| formula | symmetry | system | functional | remark | result |
|---|---|---|---|---|---|
| lithium aluminum tantalum oxide (Li$_7$AlTa$_2$O$_{10}$) | P$\bar{1}$ | - | r2SCAN meta-GGA | - | self-trapping energy of the electron polaron 1.12 eV; electron polaron level depth (E$_{CBM}$ − ε$_{pol}$) 2.61 eV; Ta-site electron polaron level below the conduction band edge 2.61 eV |
| KSc2F7 | Cmmm | (110) surface, another cut | r2SCAN meta-GGA | perhaps lowered by a distortion | specific surface energy 1.3 J/m^2 |
| AlSiS$_3$ | R$\bar{3}$ | - | r2SCAN meta-GGA | - | net magnetic moment μ 0.0 μB/atom |
| intermetallic ZrWTc$_2$ (3 3 1) surface | Fm$\bar{3}$m | - | r²SCAN+rVV10 | - | specific surface energy 3.3 J/m^2 |
| BaIn$_2$GeTe$_6$ | I422 | - | r²SCAN+rVV10 | - | mean atomic volume 37 Å³/atom |
| Si: the Si(001) surface with 1 Si and 4 H added, structure 49338b | - | - | r2SCAN meta-GGA | - | energy difference ΔE with respect to the starting configuration 0.56 eV |
| Nb-doped (10^20.7 cm⁻³) WSe$_2$ alloyed with 20% WS$_2$ and grown at 900 °C with an anion share of 0.8 | - | - | VASP (PBEsol with hybrid band edges) | - | log10 of the free hole concentration p in cm⁻³ 20.70; acceptor binding energy 0.149 eV; dopant supersaturation 0.0884 eV |
| KLaF4 | I41/amd | - | HSE06 hybrid DFT | - | calculated energy band gap 9.2 eV |
| yttrium nickel silicide (YNiSi) | Pnma | - | r2SCAN meta-GGA | - | calculated density 5.73 g/cm3; decomposition energy (negative if stable) 9 meV/atom; atomization energy per atom 5.31 eV/atom; total DOS at the Fermi energy 0.55 per eV per atom |
| delta-dinickel silicide (0 0 1) surface | - | no spin | r2SCAN meta-GGA | - | specific surface energy 2.2 J/m^2 |
| three-coordinated O vacancy next to Ti and Mg dopants in the polar phase of HfO$_2$ (Δμ(O) = −2 eV) | - | - | VASP (PBEsol, Makov-Payne) | - | first-electron trap depth 1.50 eV; first-electron lattice relaxation energy E$_{rel}$ 0.819 eV; effective correlation energy U 0.734 eV; BE 1.89 eV |
| ScNi$_2$Ge$_2$Si | I4/mmm | - | r2SCAN meta-GGA | - | calculated density 6.19 g/cm3; decomposition energy (negative if stable) 45 meV/atom; atomization energy per atom 4.86 eV/atom; total DOS at the Fermi energy 0.46 per eV per atom |
| GaAs doped to 10^17.2 cm⁻³ with beryllium, grown at 575 °C in 10^−1 bar of hydrogen with the anion chemical potential a fraction 0.5 of the way from the anion-poor to the anion-rich limit, and subsequently annealed at 450 °C | - | - | VASP (PBEsol with hybrid band edges) | - | log10 of the free hole concentration p in cm⁻³ 17.17; base-10 logarithm of the compensating charge per cubic centimeter 12.04; dopant supersaturation -0.778 eV |
| cesium yttrium copper bromide (Cs$_3$Y$_2$Cu$_3$Br$_{12}$) | P1 | - | r²SCAN+rVV10 | - | calculated density 4.24 g/cm3; decomposition energy (negative if stable) 70 meV/atom; atomization energy per atom 3.62 eV/atom |
| thortveitite-type indium digermanate | C2/m | - | r²SCAN+rVV10 | - | E$_f$ -1.9 eV/atom |
| zirconium thallium lead nitride (Zr$_2$TlPbN) | P3m1 | - | r2SCAN meta-GGA | the magnetic order is undecided | net magnetic moment μ 0.1 μB/atom |